Q: What does r²SCAN give for Fe4 Ni11 S16 [I-42m]?
A: The mean atomic volume is 17.3 Å^3/atom.